Computed values

low-cristobalite SiO₂(101) carrying 4.9 single (Q³) SiOH groups per 100 Å², reaction O-W(NtBu)2(NMe2)* + H → O-W(NtBu)2(NMeCH2)* + H2 (hydrogen abstraction by a radical; following O-H* + W(NtBu)2(NMe2)2 → O-W(NtBu)2(NMe2)* + HNMe2; the grafted W is bonded to one O of the surface), periodic cell with a 1.63 nm² cross section
functional: rev-vdW-DF2//r2SCAN+rVV10
remark: not checked against measurements; no other adsorption site was searched
adsorption energy before reaction (negative if bound): -0.08 eV